When HCOO on Rh(211) at an initial Cp coverage of 1.7 nm⁻² (simulation cell of 1.78 nm² in the surface plane) is calculated with rev-vdW-DF2 (remark: the search may have missed a lower arrangement of the layer), the nearest-neighbour O_ads–Rh_surf distance is 2.09 Å, the maximum O-C bond length within the adsorbate is 1.27 Å and the d(C–H) in the adsorbate is 1.11 Å.